Computed values

sapphire (aluminium oxide), pair made of Si substituting for Al and an O vacancy, charge 0, spin 1/2, about C1 symmetry, nucleus: O with 1 Si at 1.81 Å and 3 Al at 1.88 to 1.98 Å, 1.81 Å from the atom with the most spin; hybrid DFT (HSE06) (remark: this charge is never the stable one); Fermi contact hyperfine coupling a_iso of ¹⁷O: -54.9 MHz; axial component of the ¹⁷O hyperfine tensor, (A∥ − A_iso)/2: -5.64 MHz; ¹⁷O quadrupolar coupling constant CQ: -2.75 MHz; ηQ: 0.87; atomic spin population (Voronoi partitioning): 0.035 electrons; s-orbital spin population in the atom's PAW sphere: 0.006 electrons
alpha-quartz silicon dioxide (No. 154), pair made of Mg substituting for Si and an O vacancy, charge +1, spin 1/2, about C1 symmetry, nucleus: O with 1 Si at 1.57 Å and 1 Mg at 1.80 Å, 3.14 Å from the atom with the most spin; PBEsol on HSE06 geometries (remark: HSE06, which gave the structure, may spread the hole too far); Fermi contact hyperfine coupling a_iso of ¹⁷O: -2.73 MHz; axial component of the ¹⁷O hyperfine tensor, (A∥ − A_iso)/2: -16.3 MHz; ¹⁷O quadrupolar coupling constant CQ: -2.07 MHz; atomic spin population (Voronoi partitioning): 0.111 electrons
m-hafnium dioxide, Cu substituting for Hf, charge +1, spin 1, about C1 symmetry, nucleus: O with 1 Cu at 1.84 Å and 2 Hf at 2.32 to 2.41 Å, with the most spin; DD-PBE0 on HSE06 geometries (remark: a lower, rearranged state exists; the ground state is unsure); Fermi contact hyperfine coupling a_iso of ¹⁷O: -30.1 MHz; axial component of the ¹⁷O hyperfine tensor, (A∥ − A_iso)/2: -62.3 MHz; ¹⁷O quadrupolar coupling constant CQ: -12.1 MHz; atomic spin population (Voronoi partitioning): 0.878 electrons